Calculated properties

Crystal	Space group	System	Functional	Work function Φ [eV]	measured
Be4V (001) surface	I4/mmm	-	r²SCAN	4.91	-
BiCZr3 (130) surface	Cmcm	-	r2SCAN+rVV10	3.85	-
B6Hf2Y (10-13) surface	P6/mmm	-	GGA-PBEsol	3.80	-
AlTcZr2 (311) surface	Fm-3m	-	r²SCAN	3.44	-
Pd2Ti (110) surface	I4/mmm	-	GGA-PBEsol	4.55	-
NbW4 (12-35) surface	R-3m	-	r²SCAN	4.13	-
Zr3GeSi	Cmmm	(210) surface	r²SCAN	3.74	-
Ge2Zr3 (211) surface	P4/mbm	-	r2SCAN+rVV10	3.80	-
Nb4RuTa4 (111) surface	C2/m	-	r²SCAN	3.76	-
Ca2Cu2Mg (100) surface	C2/c	-	r²SCAN	3.18	-
FeB-type HfSi (210) surface	Pnma	-	r²SCAN	4.15	-
C2Sc2W (131) surface	C2/c	-	r²SCAN	3.52	-
Pt6SmTi (113) surface	P4/mmm	-	r²SCAN	4.46	-
delta-Cr (111) surface	-	ISPIN = 1	r²SCAN	4.26	Cr (Im-3m): work function 4.6 eV (clean surface)
CaGa2Pt4 (211) surface	P42/mnm	-	r²SCAN	4.41	-
MgPd5Sb (112) surface	P4/mmm	-	r²SCAN	4.69	-
Pu2Tl3 (107) surface	I4/mmm	-	r²SCAN	3.51	-
BPt2 (10-13) surface	P63/mmc	-	r²SCAN	5.21	-
Mg2IrCu3	R-3m	(11-23) surface	GGA-PBEsol	4.22	-
FeGeTa (112) surface	Pnma	ISPIN = 1	GGA-PBEsol	4.66	-
BaCuTe2 (001) surface	P4/nmm	-	r2SCAN+rVV10	4.90	-
B2Mo2Ru (110) surface	Pnnm	-	r²SCAN	4.15	-
BCaNi4 (10-11) surface	P6/mmm	ISPIN = 1	GGA-PBEsol	3.73	-
Fe6Ga (11-23) surface	R-3m	-	r²SCAN	4.27	-
GaPtZr (201) surface	Pnma	-	r²SCAN	3.94	-
Sc3SnC	Pm-3m	(110) surface	r²SCAN	2.63	-
SbTi8 (001) surface	I4/mmm	-	r²SCAN	3.72	-
La3NiPt (100) surface	P21/m	ISPIN = 1	r²SCAN	2.67	-
ZrRh2Cu	P4/mmm	(111) surface	r²SCAN	4.56	-
Au3MgSr3 (20-1) surface	C2/m	-	r²SCAN	2.55	-
Ga3Nb5 (112) surface	I4/mcm	-	r²SCAN	3.78	-
Au4La3 (13-41) surface	R-3	-	r²SCAN	3.06	-